Computed values

Formula; Symmetry; Functional; Lowest Γ-point phonon frequency excluding acoustic modes (imaginary reported as negative) [cm-1]
FeV₅; Cmmm; hybrid DFT (HSE06); 168.1